First-principles data

formula  case  functional  remark  result
Si(110) surface with H termination  reaction GeCl2(g) + H* → GeHCl2* (insertion in a surface bond) at a surface Si atom, 1.25 nm² slab cell  transition-state theory on HSE06-D3(BJ)//r2SCAN+rVV10  not checked against measurements  log10 of the rate constant of crossing the barrier in s⁻¹ (from the adsorbed state, 800 °C) 6.5; log10 of the rate constant of crossing the barrier in s⁻¹ (from the adsorbed state, 1000 °C) 7.4
Si(001)-(2×1):H surface with SB steps of the nonrebonded type, bare only at the reaction site  reaction Br* + H* → HBr(g) (recombinative desorption) at two neighbouring atoms of a step's edge (Ge-Br and Ge-H), 4.73 nm² slab cell  transition-state theory on HSE06-D3(BJ)//r2SCAN+rVV10  r2SCAN+rVV10 missed its lab check on barriers; a spin crossing wasn't calculated; a state with two lone dangling bonds may have a lower, spin-polarized form; the products lie above the transition state; the saddle may be that of another motion  log10 of the rate constant of crossing the barrier in s⁻¹ (400 °C) -4.7; log10 of the rate constant of crossing the barrier in s⁻¹ (600 °C) -0.6; log10 of the rate constant of crossing the barrier in s⁻¹ (800 °C) 2.0; log10 of the rate constant of crossing the barrier in s⁻¹ (1000 °C) 3.8
α-cristobalite SiO2(101) surface with a coverage of 4.9 Cl/nm²  etch step (*O)3SiCl + HF(g) + HF(g) → (*O)3SiF + HCl(g) + HF(g) (HF replacing Cl, with a second HF as the proton's relay), periodic slab with a lateral area of 1.63 nm²  transition-state theory on r2SCAN+rVV10  this method missed its lab check on barriers  log10 of the rate constant of crossing the barrier in s⁻¹ (from the adsorbed state, 25 °C) -6.2; log10 of the rate constant of crossing the barrier in s⁻¹ (from the adsorbed state, 250 °C) 1.1; log10 of the rate constant of crossing the barrier in s⁻¹ (from the adsorbed state, 600 °C) 4.9